1. Mn2SeTe, sheet: DFT (PBEsol) density of states within about 0.2 eV of the Fermi level 0.566 states/eV per atom, spin polarisation near the Fermi level 43.67 %, largest spin moment on one atom 1.478 μB
2. PtCu (Pm$\bar{3}$m, cubic): DFT (PBE) density of states within about 0.2 eV of the Fermi level 1.038 states/eV per atom, mean Fermi velocity 3.128 10⁵ m/s
3. W$_{2}$Mo$_{3}$ (R$\bar{3}$m, rhombohedral), pressurized to 2.5 GPa: DFT (PBE) density of states within about 0.2 eV of the Fermi level 0.766 states/eV per atom
4. rutile NbO$_{2}$, pressurized to 3 GPa: DFT (PBEsol) density of states within about 0.2 eV of the Fermi level 0.488 states/eV per atom